Calculated properties

(Be, O)-codoped zb-GaN (Be on 4.17% of cation sites, O on 4.17% of anion sites), no applied stress, one SQS realization with cell contents Ga$_{46}$Be$_{2}$N$_{46}$O$_{2}$ / HSE06 on r2SCAN+rVV10 geometries (remark: not checked against measurements) / energy above the wurtzite phase: 19.4 meV per formula unit